DFT results

With r2SCAN+rVV10, we obtain for cesium bismuth sulfide (CsBiS2) [C2/c] a bulk modulus of 16 GPa.
Calculations on tungsten iron boride (W2FeB2) [Immm] with r2SCAN yield a bulk modulus of 319 GPa.
Calculations on titanium vanadium oxide (TiVO2) [R-3m] with PBE yield a bulk modulus of 191 GPa.
Calculations on Re2Ni2Ir intermetallic [P2_1/m] with r2SCAN yield a bulk modulus of 334 GPa.
Experimentally, K2SnBr6 (phase not stated) has a bulk modulus of 12.5 GPa. With r2SCAN, we obtain for cubic K2SnBr6 [Fm-3m] a bulk modulus of 14 GPa.
With r2SCAN, we obtain for europium rhodium antimonide (EuRhSb) [Pnma] a bulk modulus of 91 GPa.
Calculations on strontium rhodium boride (SrRh2B2) [Fddd] with PBE yield a bulk modulus of 142 GPa.
With r2SCAN, we obtain for lithium titanium silicide (LiTi2Si2) [P4/mbm] a bulk modulus of 114 GPa.
With r2SCAN+rVV10, we obtain for K2NiF4-type Rb2MgF4 [I4/mmm] a bulk modulus of 52 GPa.
With r2SCAN, we obtain for FeRuAl2 intermetallic [Fm-3m] (spin-paired calculation) a bulk modulus of 208 GPa.
Calculations on Al1 B2 C2 Li3 [P3m1] with r2SCAN yield a bulk modulus of 115 GPa.
Calculations on chromium nickel phosphide (CrNiP4) [P2_12_12] (spin-paired calculation) with r2SCAN yield a bulk modulus of 152 GPa.